Calculated properties

O-vacancy defect in a-In-Ga-Zn-O of metal composition In:Ga:Zn = 1:1:4 (atomic), 156-atom sample no. 1, Fermi level at the conduction band minimum, against ½O2 by HSE06 (relaxed in HSE06) (remark: a learned potential made the glass; not checked against measurements; the highest saddle's energy is only estimated) -> lowest formation energy plus long-range migration barrier (charge +2) 3.90 eV
polar orthorhombic (Pca21) ZrO2 with La on 6.25% of the cation sites and Ta on 6.25% of the cation sites, stress-free, one quasi-random Zr28La2Ta2O64 cell by LDA (remark: not checked against measurements) -> mean optical permittivity 5.52